According to DFT-r2SCAN, C substituting for Si at the (114)[1-10] symmetric tilt grain boundary in C11b WSi2 (substituting for Si 0.4 Å from the boundary plane, one solute atom per 0.82 nm²) (remark: not checked against measurements; the solute relaxes over 1 Å off that site) has a solute segregation energy, referenced to a substitutional site in bulk WSi<sub>2</sub> (negative values favour segregation) of -2.47 eV.